Y3Lu3Al2O2 (space group Fmmm); hybrid DFT (HSE06) (remark: doubtful: the cell and its end members may not have kept one structure); alloy formation enthalpy from the Pm-3m parent compounds Y3AlO and Lu3AlO: -5.234 meV atom⁻¹